MgTaPt6 [#123] was studied in r2SCAN meta-GGA, where its least unscreened plasma energy over polarisations equals 3.31 eV, its lowest plasmon equals 21.54 eV and its width of hyperbolic range equals 0.00 eV.